DFT results

Crystal	Functional	Remark	Reaction energy at infinite separation of the adsorbed species [eV]
Ru(C<sub>2</sub>H<sub>5</sub>)* + H* → Ru* + C<sub>2</sub>H<sub>6</sub>* on Ru(10-15)	RPBE//rev-vdW-DF2	this method puts whole depositions too far uphill	0.24